| Compound | Symmetry | Method | Result |
|---|---|---|---|
| hexagonal Ga<sub>2</sub>SeS | P-6m2 | SevenNet-0+D3(BJ) (machine-learned potential) | single-crystal elastic constant C44 5.75 GPa; Poisson's ratio ν<sub>H</sub> in the Hill approximation 0.288 |
| trigonal MgNiO<sub>2</sub> | P3m1 | SevenNet-0 (machine-learned potential) | single-crystal elastic constant C44 69.05 GPa; Poisson's ratio ν<sub>H</sub> in the Hill approximation 0.298; longitudinal wave velocity of the polycrystalline aggregate 7.073 km/s; aggregate shear-wave velocity V<sub>S</sub> 3.795 km/s; Debye temperature from elastic wave velocities 595.7 K |
| rhombohedral SrSbFeMnO<sub>6</sub> | R3 | PET-OMat-S (machine-learned potential) | single-crystal elastic constant C44 64.50 GPa |
| rhombohedral LuAl<sub>3</sub>O<sub>6</sub> | R3 | SevenNet-l3i5 (machine-learned potential) | single-crystal elastic constant C44 98.67 GPa; Poisson's ratio ν<sub>H</sub> in the Hill approximation 0.275; longitudinal wave velocity of the polycrystalline aggregate 7.373 km/s; aggregate shear-wave velocity V<sub>S</sub> 4.108 km/s; Debye temperature from elastic wave velocities 637.7 K |
| trigonal VI<sub>2</sub> | P-3m1 | PET-OMat-S+D3(BJ) (machine-learned potential) | single-crystal elastic constant C44 9.65 GPa; Poisson's ratio ν<sub>H</sub> in the Hill approximation 0.235 |
| tetragonal MoTaW<sub>2</sub> | P4/mmm | EAM (force field) | single-crystal elastic constant C44 128.2 GPa; Poisson's ratio ν<sub>H</sub> in the Hill approximation 0.299; longitudinal wave velocity of the polycrystalline aggregate 5.109 km/s; aggregate shear-wave velocity V<sub>S</sub> 2.734 km/s; Debye temperature from elastic wave velocities 358.7 K |
| hexagonal Ru<sub>7</sub>Ir<sub>3</sub> | P-6m2 | SevenNet-0 (machine-learned potential) | single-crystal elastic constant C44 41.18 GPa; Poisson's ratio ν<sub>H</sub> in the Hill approximation 0.433; longitudinal wave velocity of the polycrystalline aggregate 4.849 km/s; aggregate shear-wave velocity V<sub>S</sub> 1.663 km/s; Debye temperature from elastic wave velocities 232.5 K |
| tetragonal Ge<sub>3</sub>Si | P-4m2 | GFN1-xTB (tight binding) | single-crystal elastic constant C44 43.29 GPa; Poisson's ratio ν<sub>H</sub> in the Hill approximation 0.287; Vickers hardness H<sub>V</sub> from an empirical formula 5.454 GPa; longitudinal wave velocity of the polycrystalline aggregate 5.296 km/s; aggregate shear-wave velocity V<sub>S</sub> 2.897 km/s; Debye temperature from elastic wave velocities 334.7 K |
| trigonal CdZn<sub>2</sub>SeTe<sub>2</sub> | P3m1 | PET-MAD-S 1.6 (machine-learned potential) | single-crystal elastic constant C44 17.48 GPa; Poisson's ratio ν<sub>H</sub> in the Hill approximation 0.310; longitudinal wave velocity of the polycrystalline aggregate 3.581 km/s; aggregate shear-wave velocity V<sub>S</sub> 1.880 km/s; Debye temperature from elastic wave velocities 204.7 K |
| rhombohedral Al<sub>5</sub>PAs<sub>4</sub> | R3m | GFN1-xTB (tight binding) | single-crystal elastic constant C44 25.33 GPa; Poisson's ratio ν<sub>H</sub> in the Hill approximation 0.310; Vickers hardness H<sub>V</sub> from an empirical formula 4.454 GPa; longitudinal wave velocity of the polycrystalline aggregate 5.473 km/s; aggregate shear-wave velocity V<sub>S</sub> 2.869 km/s; Debye temperature from elastic wave velocities 343.2 K |
| tetragonal YLi<sub>2</sub>B<sub>2</sub>C | I4/mmm | PET-OMat-S (machine-learned potential) | single-crystal elastic constant C44 26.07 GPa; Poisson's ratio ν<sub>H</sub> in the Hill approximation 0.295 |
| tetragonal HfNbSi<sub>2</sub>O<sub>8</sub> | I-4 | SevenNet-0 (machine-learned potential) | single-crystal elastic constant C44 78.10 GPa |